Computed values

At the DFT-r2SCAN level, Ni2CuAl (Fm-3m) shows a density of 7.67 g/cm³, an energy above competing phases of 24 meV/atom, a cohesive energy of 4.56 eV/atom and a states at Fermi level of 0.52 per eV per atom. According to r²SCAN+rVV10, KNi2CoO6 (Cm) has a density of 4.09 g/cm³, an energy above competing phases of -33 meV/atom and a cohesive energy of 4.62 eV/atom.